We ran HSE06 on TaSbO<sub>5</sub> (P4/nmm) and found that its volume is 14.0 Å3/atom. When IrSbSe (Pmn21) is calculated with r2SCAN, the volume is 20.9 Å3/atom. We ran LDA on CsTiO<sub>6</sub>Cl (P312) ((0001)-plane biaxial strain: -2.4%) and found that its volume is 14.2 Å3/atom. We ran PBEsol on Ta<sub>3</sub>W<sub>2</sub>Mo (Cmm2) and found that its volume is 16.5 Å3/atom.